DFT results

At the TASK level, H_i near the SiO$_{2}$/Si(001) interface at a biaxial strain of ε = +1.5% (1.2 Å deep in the amorphous SiO$_{2}$ measured from interface #1, number of bonds: 1 to Si for charge +1 e, 1 to H for charge -1 e) (remark: one site in one model; shallow levels aren't counted; includes a wider rearrangement of the stack; its rebonding leaves an atom further out short of a bond; the defect moves or rebonds away from this site; its depth differs with its charge) shows a ground-state charge state in the p-type limit (E$_{F}$ at the Si VBM) of 1 e and a q at E$_{F}$ = E$_{CBM}$ of Si of -1 e.